Simulation summary

HSE06 fit to orders, Monte Carlo predicts that Fe2VO5 (space group C2/c) (transition: Néel) has a T_N (HSE06, fit to magnetic configurations) of 279 K.